{"formula": "tetragonal Y-Pd-Zn-Ga compound Y2PdZn3Ga4", "sg": "P-4m2", "xc": "r²SCAN", "single-crystal elastic constant C11 [GPa]": 135, "single-crystal elastic constant C12 [GPa]": 56.0, "single-crystal elastic constant C13 [GPa]": 79.4, "single-crystal elastic constant C33 [GPa]": 144, "single-crystal elastic constant C44 [GPa]": 45.1, "single-crystal elastic constant C66 [GPa]": 42.8}
{"formula": "orthorhombic C3H8N2O6Zn", "sg": "P212121", "xc": "r²SCAN+rVV10", "energy separation between the two highest valence bands [eV]": 0.00}
{"formula": "rhombohedral bismuth tin sulfide (BiSn2S4)", "sg": "R-3m", "xc": "r²SCAN+rVV10", "ε_2^inter(0.5 eV)": 16, "ε_2^inter(0.75 eV)": 8.7, "ε_2^inter(1 eV)": 2.1, "ε_2^inter(1.25 eV)": 1.7, "ε_2^inter(1.5 eV)": 3.6, "ε_2^inter(2 eV)": 11}
{"formula": "monoclinic Ba-Ga-Sn compound Ba2GaSn", "sg": "P21/m", "xc": "r²SCAN", "⟨μ_spin(Ga)⟩ including induced moments [μB]": 0.55}
{"formula": "triclinic Cr2MgO10P2", "sg": "P-1", "xc": "HSE", "theoretical band gap E_g [eV]": 1.22}
{"formula": "monoclinic cesium copper cobalt chloride (CsCuCo2Cl6)", "sg": "C2/c", "xc": "r²SCAN+U+rVV10", "principal component of the electric field gradient at the cesium site [×10²¹ V/m²]": 0.53, "quadrupole asymmetry parameter for cesium": 0.30, "magnitude of the Cs quadrupole coupling constant [MHz]": 0.044, "highest-frequency Cs NQR line [MHz]": 0.009, "principal component of the electric field gradient at the copper site [×10²¹ V/m²]": 3.58, "quadrupole asymmetry parameter for copper": 0.05}
{"formula": "cubic zirconium titanium nitride (ZrTi7N8)", "sg": "Fm-3m", "xc": "HSE", "theoretical band gap E_g [eV]": 0.00}
{"formula": "DyCo2In", "sg": "Pmma", "xc": "r²SCAN", "principal component of the electric field gradient at the indium site [×10²¹ V/m²]": 4.92, "quadrupole asymmetry parameter for indium": 0.21, "magnitude of the In quadrupole coupling constant [MHz]": 91.9, "highest-frequency In NQR line [MHz]": 15.3}
{"formula": "orthorhombic magnesium scandium indium selenide (MgScInSe3)", "sg": "Cmcm", "xc": "HSE", "theoretical minimum direct energy gap [eV]": 2.27, "theoretical fundamental gap including spin–orbit effects [eV]": 1.86}
{"formula": "orthorhombic calcium copper aluminum oxide (Ca2CuAlO5)", "sg": "Ima2", "xc": "r²SCAN", "magnetic moment per atom [μ_B/atom]": 0.00}
{"formula": "rhombohedral sodium thallium chromium bromide (Na2TlCrBr6)", "sg": "R3", "xc": "r²SCAN+U+rVV10", "⟨μ_spin(Cr)⟩ including induced moments [μB]": 3}
{"formula": "orthorhombic strontium calcium cobalt fluoride (SrCaCoF7)", "sg": "Pnma", "xc": "HSE", "theoretical minimum direct energy gap [eV]": 4.34}